When the gas-phase dissociation SeCl(OMe) → Se(OMe) + Cl is calculated with CCSD(T)//ωB97X-D3(BJ) (remark: not checked against measurements), the bond dissociation energy at 0 K is 2.62 eV.
When a Si dangling bond (backed by three Si, a model of the Pb1 centre) with added SH near the interface of interface between Si4O5N2 and Si(001) (1.1 Å on the silicon side of interface no. 2) is calculated with HISS (remark: one site in one model; one charge is only metastable; a lower structure may be missing; the same calculation in HSE06 missed its lab check), the transition level above valence band of Si (+1/0) is -0.18 eV.
We ran GGA-PBEsol on tetragonal P42/nmc ZrO2 with Ti substituting 6.25% of the cations (Zr30Ti2O64 SQS supercell, one configuration, matched to the polar phase's (111) plane at 0% biaxial strain, own lowest-energy orientation) (remark: the same calculation in r2SCAN+rVV10 missed its lab check) and found that its mean static permittivity (at fixed strain) is 57.7, its static permittivity normal to the film (at fixed strain, with its fourfold axis at about 55° to the film's normal) is 40.6, its lowest principal static permittivity (at fixed strain) is 20.1, its middle principal static permittivity (at fixed strain) is 48.9 and its highest principal static permittivity (at fixed strain) is 104.2.
When the reaction SiCl2N(C(CH3)(NCH3))(CH3)* → SiClN(C(CH3)(NCH3))(CH3)* + Cl* on Si-terminated IrSi(011) (axes b < a < c) is calculated with harmonic transition-state theory on r2SCAN+rVV10//rev-vdW-DF2 (remark: the same calculation in rev-vdW-DF2 missed its lab check on barriers), the log10 of the forward rate constant in s⁻¹ (200 °C) is 11.7, the log10 of the forward rate constant in s⁻¹ (300 °C) is 11.8, the log10 of the forward rate constant in s⁻¹ (400 °C) is 11.9 and the log10 of the backward rate constant in s⁻¹ (300 °C, per site at unit coverages) is 4.4.
When cyclo-C(CC)CCC(CH2)CHCH adsorbed on Ru(10-15) is calculated with optB88-vdW//rev-vdW-DF2 (remark: the same calculation in rev-vdW-DF2 missed its lab check), the formation energy (against CH4(g) and H2(g)) is 8.34 eV.
We ran HSE06 on r2SCAN+rVV10 geometries on a 5-layer stack of BN in Ab Ca Bc Ab Ba stacking (stacking notation starts at the bottom, capitals mark anions) (remark: not checked against measurements) and found that its valence band maximum relative to the vacuum above (at 0.95 of the way from Γ to K) is -6.625 eV, its share of the valence band maximum on layer 1 from the bottom is 0.00 %, its share of the valence band maximum on layer 2 from the bottom is 0.00 %, its share of the valence band maximum on layer 3 from the bottom is 1 %, its share of the valence band maximum on layer 4 from the bottom is 38 % and its share of the valence band maximum on layer 5 from the bottom is 61 %.
We ran CCSD(T)//ωB97X-D3(BJ) on the reaction HfF2(OH)(g) → HfF(OH)(g) + F(g) (remark: not checked against measurements) and found that its bond dissociation energy at 0 K is 6.53 eV.
When polar orthorhombic (Pca21) HfO2 with Mg on 3.12% of the cation sites and compensating vacancies on 1.56% of the O sites ((111) film at -1% biaxial strain, one quasi-random Hf31MgO63 cell, single domain, axis 1 the long one and 3 along the polarization as counted from fluorite) is calculated with DFT-LDA (remark: not checked against measurements), the elastic constant C11 is 432 GPa, the elastic constant C22 is 412 GPa, the elastic constant C33 is 401 GPa, the elastic constant C23 is 143 GPa, the elastic constant C13 is 142 GPa and the elastic constant C12 is 178 GPa.